DFT results

When BaAlGaPo4 (I222) is calculated with PBEsol, the formation enthalpy is -0.57 eV atom⁻¹. When HfTaIn4 (P4/mmm) is calculated with BLYP, the formation enthalpy is 0.08 eV atom⁻¹. We ran HSE06 on Mg3ZnCd2Cl6 (C2/m) and found that its formation enthalpy is -1.33 eV atom⁻¹. We ran MACE-MPA-0 (machine-learned potential) on AgScZr2 (P4mm) and found that its formation enthalpy is -0.11 eV atom⁻¹. We ran RPA@PBEsol on MoZrCrRu (P4mm) (remark: doubtful: it includes the strain energy of another functional's geometry) and found that its formation enthalpy is -0.08 eV atom⁻¹. We ran HSE06 on InGa3N3Sb (P3m1) and found that its formation enthalpy is -0.06 eV atom⁻¹. We ran HSE06 on Al2HfO5 (Cmcm) and found that its formation enthalpy is -3.25 eV atom⁻¹. When Ca3FeCu2O6 (C2/m) is calculated with MS-B86bl (remark: doubtful: it includes the strain energy of another functional's geometry), the formation enthalpy is -1.79 eV atom⁻¹. We ran PBEsol on Hf2Ag (I4/mmm) and found that its formation enthalpy is -0.13 eV atom⁻¹. When CuGaAl (F-43m) is calculated with r²SCAN, the formation enthalpy is -0.17 eV atom⁻¹. We ran HSE06 on MgCa3O4 (Cmmm) (remark: doubtful: it includes the strain energy of another functional's geometry) and found that its formation enthalpy is -2.90 eV atom⁻¹. We ran vdW-DF-cx on Ba2SrCaAu (P4/mmm) and found that its formation enthalpy is -0.19 eV atom⁻¹. When Cu2ZnSiO4 (C2/m) is calculated with r2SCAN-L (remark: doubtful: it includes the strain energy of another functional's geometry), the formation enthalpy is -1.54 eV atom⁻¹. When CaMg2VO4 (Cmmm) is calculated with HSE06 (remark: not the ground state), the formation enthalpy is -2.68 eV atom⁻¹. When TiFe4Au (F-43m) is calculated with r2SCAN+rVV10 (remark: doubtful), the formation enthalpy is -0.11 eV atom⁻¹. When Mg2Ge2P3Sb (C2) is calculated with LDA (remark: doubtful: it includes the strain energy of another functional's geometry), the formation enthalpy is -0.22 eV atom⁻¹.